First-principles data

[PBEsol ΔSCF on r2SCAN+rVV10 geometries] pristine GaAs (110) facet, surface As atom (bonded to 3 Ga, and to Al of the adsorbate; 0.2 Å below the adsorbate-free surface's top heavy atom) beside intact adsorbed AlMe2Cl, coverage 0.74 per nm² (remark: its lab check passed, but had no case like this; its calibration, in a metal, may not carry over): As 3d5/2 core ionization energy (relative to the vacuum level of the surface with no adsorbate, calibrated using one experimental peak) = 45.92 eV